With DFT (r2SCAN), we obtain for Cu5La4Y (space group P4/mmm, #123) a Cu 3d electron count per atom (filled states) of 9.7 and a copper 3d band centre (filled states only, Fermi level at zero) of -3.06 eV.
Calculations on La4Al6O15 (space group C2/c) with DFT (r2SCAN) yield an O 2p electron count per atom (filled states) of 5.0 and an occupied O 2p band center relative to the valence band maximum of -1.73 eV.
Calculations on F5PbYb (space group C2/c, #15) with DFT (r2SCAN) yield a Pb 6s electron count per atom (filled states) of 1.8, an occupied Pb 6s band center relative to the valence band maximum of -4.49 eV, a Pb 6p electron count per atom (filled states) of 0.6, an occupied Pb 6p band center relative to the valence band maximum of -3.75 eV, an Yb 5d electron count per atom (filled states) of 1.0 and an occupied Yb 5d band center relative to the valence band maximum of -3.98 eV.
Calculations on C7H11CuI2N2 (space group C2/m) with r2SCAN+rVV10 yield a N 2p electron count per atom (filled states) of 3.3, an occupied N 2p band center relative to the valence band maximum of -7.23 eV, a H 1s electron count per atom (filled states) of 0.6, an occupied H 1s band center relative to the valence band maximum of -6.91 eV, a Cu 3d electron count per atom (filled states) of 9.9 and an occupied Cu 3d band center relative to the valence band maximum of -1.03 eV.
Calculations on Bi2ClInS4 (space group C2/m, #12) with r2SCAN+rVV10 yield a S 3p electron count per atom (filled states) of 4.6, an occupied S 3p band center relative to the valence band maximum of -1.98 eV, a Cl 3p electron count per atom (filled states) of 5.6 and an occupied Cl 3p band center relative to the valence band maximum of -1.84 eV.
With DFT (r2SCAN), we obtain for YAu4Zn2Al (space group R-3m) an Al 3p electron count per atom (filled states) of 2.7 and an aluminum 3p band centre (filled states only, Fermi level at zero) of -4.61 eV.
Calculations on F6K3Tl (space group P2_1/c, #14) with DFT (r2SCAN) yield a F 2p electron count per atom (filled states) of 5.7 and an occupied F 2p band center relative to the valence band maximum of -0.95 eV.
Calculations on Al13Zn16 (space group I-43m, #217) with DFT (r2SCAN) yield a Zn 3d electron count per atom (filled states) of 10, a zinc 3d band centre (filled states only, Fermi level at zero) of -7.84 eV, an Al 3p electron count per atom (filled states) of 2.8 and an aluminum 3p band centre (filled states only, Fermi level at zero) of -4.25 eV.
Calculations on Cl3Cu3P8S6 (space group Pnma, #62) with DFT (r2SCAN) yield a Cu 3d electron count per atom (filled states) of 9.7, an occupied Cu 3d band center relative to the valence band maximum of -1.74 eV, a P 3p electron count per atom (filled states) of 3.2, a S 3p electron count per atom (filled states) of 4.3, a Cl 3p electron count per atom (filled states) of 5.6 and an occupied Cl 3p band center relative to the valence band maximum of -2.86 eV.
With r2SCAN+rVV10, we obtain for BiRb3Sb2Sn (space group Cm, #8) a Rb 4p electron count per atom (filled states) of 6.0, a rubidium 4p band centre (filled states only, Fermi level at zero) of -12.63 eV, a Sn 5s electron count per atom (filled states) of 1.6, a tin 5s band centre (filled states only, Fermi level at zero) of -6.90 eV, a Sn 5p electron count per atom (filled states) of 2.6 and a tin 5p band centre (filled states only, Fermi level at zero) of -2.41 eV.
With r2SCAN+rVV10, we obtain for Ba2ErNpS6 (space group P2_1/c, #14) a S 3p electron count per atom (filled states) of 4.8 and an occupied S 3p band center relative to the valence band maximum of -1.84 eV.
With DFT (r2SCAN), we obtain for Ga8In3 (space group Immm, #71) a Ga 4p electron count per atom (filled states) of 2.0 and a gallium 4p band centre (filled states only, Fermi level at zero) of -3.84 eV.
With DFT (r2SCAN), we obtain for B2Hf2Ru5Si (space group P4/mbm, #127) a Hf 5d electron count per atom (filled states) of 2.8, a hafnium 5d band centre (filled states only, Fermi level at zero) of -2.89 eV, a Ru 4d electron count per atom (filled states) of 7.3, a ruthenium 4d band centre (filled states only, Fermi level at zero) of -2.73 eV, a Si 3p electron count per atom (filled states) of 2.7 and a silicon 3p band centre (filled states only, Fermi level at zero) of -4.03 eV.
Calculations on Zr3Rh2AuAl3 (space group P-62m) with DFT (r2SCAN) yield an Al 3p electron count per atom (filled states) of 2.4 and an aluminum 3p band centre (filled states only, Fermi level at zero) of -3.07 eV.
With DFT (r2SCAN), we obtain for Ti8Al4CO3 (space group P-3m1) a Ti 3d electron count per atom (filled states) of 2.8, a titanium 3d band centre (filled states only, Fermi level at zero) of -2.01 eV, an Al 3p electron count per atom (filled states) of 2.3, an aluminum 3p band centre (filled states only, Fermi level at zero) of -2.97 eV, a C 2p electron count per atom (filled states) of 3.3 and a carbon 2p band centre (filled states only, Fermi level at zero) of -3.48 eV.
With DFT (r2SCAN), we obtain for LaPdPt2 (space group P4/mmm, #123) a La 5d electron count per atom (filled states) of 2.2, a lanthanum 5d band centre (filled states only, Fermi level at zero) of -3.26 eV, a La 4f electron count per atom (filled states) of 0.3, a lanthanum 4f band centre (filled states only, Fermi level at zero) of -2.39 eV, a Pd 4d electron count per atom (filled states) of 9.3 and a palladium 4d band centre (filled states only, Fermi level at zero) of -2.58 eV.